BaMgRhIn3 in Pmma was studied in r2SCAN, where its elastic tensor component C11 equals 78.1 GPa, its elastic tensor component C12 equals 55.4 GPa, its elastic tensor component C13 equals 24.8 GPa, its elastic tensor component C22 equals 68.0 GPa, its elastic tensor component C23 equals 38.2 GPa and its elastic tensor component C33 equals 56.4 GPa.
Within r2SCAN, Mg₃Sn₇ in C2/m is found to have an elastic tensor component C46 of 3.5 GPa.
Within r2SCAN, Ti₃Cu₂O in P4₁32 is found to have an elastic tensor component C11 of 260 GPa, an elastic tensor component C12 of 116 GPa and an elastic tensor component C44 of 105 GPa.
Ba₂Sr₃Ga₂ in C2/m was studied in r2SCAN, where its elastic tensor component C46 equals 1.4 GPa.